Computed values

crystal  space group  method  average volume per atom [A^3/atom]
In4GaSbAs4  Imm2  LDA  27.6